Compound  Case  Functional  Remark  Mean length of the stretching bonds [Å]  Cartesian force constant between the bond's two atoms (along the bond) [eV/Å²]
alpha-cristobalite SiO2 (101) surface carrying 4.9 × 10¹⁴ single silanols/cm²  band of the symmetric C-H stretch of CH3 bonded to Al (2 modes per cell) at the reacting site after the step O-SiMe3* + AlMe3 → O-AlMe2* + SiMe4 (earlier: SiMe3(NMe2) binds at O-H and loses NMe2 as HNMe2), 1.6 nm² cell  r²SCAN+rVV10  the product may have lower forms  1.098  29.2